Calculated properties

At the r2SCAN-L level, Sr2Ca2Sb2S (No. 139) shows a formation enthalpy of -1.51 eV/atom.